DFT results

Formula, Space group, System, Theory, Remark, Result
tetragonal Ta3Si2, P4/mbm, "neutral antisite tantalum on the silicon sublattice (TaSi), simulation box of 30 atoms", DFT (LDA), -, DOS within ~0.4 eV of E_F 0.524 states/eV per atom
orthorhombic Ru4Al3Ge3, Cmmm, -, DFT-PBEsol, -, mean atomic volume 14 Å^3/atom
LiLa2RuO6, P21/c, "neutral La vacancy, 40-atom cell, from the pure elements", DFT-HSE06, not the ground state; doubtful: it includes the strain energy of another functional's geometry, E_f 12.7 eV
tetragonal Ti4Al5, I4/mmm, "neutral aluminum vacancy (VAl) (next to 6 Al and 6 Ti), supercell of 27 atoms, under aluminum-rich conditions", mBEEF, doubtful: it includes the strain energy of another functional's geometry, E_f 2.1 eV
CaTi2IrO8, Cmmm, "neutral Ir-on-Ti antisite, 24-atom cell, from the pure elements", OFR2, doubtful: it includes the strain energy of another functional's geometry, E_f 6.6 eV
Ti2WCo3Ge3, Amm2, "(010) surface, 15.7 Å film", HSEsol, doubtful, vacuum work function 3.9 eV
Ti3Ni2Au3, P-62m, "Pt substituting for Au, 1 in 9", MACE-MPA-0 (machine-learned potential), -, substitution energy E_sub -0.9 eV
ZrBi, P213, "(001) surface, 8.6 Å film", DFT-HSE06, -, DOS within ~0.4 eV of E_F 0.437 states/eV per atom
CoAg2Cu, Pmm2, -, DFT-PBEsol, -, DOS within ~0.4 eV of E_F 0.884 states/eV per atom; spin polarization near the Fermi level -65.01 %; largest on-site spin moment 1.678 μB
cubic RhPtGe (110) surface, F-43m, 10.1-Å-thick slab, MS-PBEl, -, DOS within ~0.2 eV of E_F 0.462 states/eV per atom
triclinic Pd13Si2 (010) surface, P-1, 12.0-Å-thick slab, DFT-PBEsol, -, vacuum work function 4.9 eV
rhombohedral Hf2Zr5C7, R-3m, "neutral carbon vacancy (VC) (site 2 of 4), 42-atom cell, μ_i = μ_i(pure element)", DFT-r2SCAN, -, E_f 1.1 eV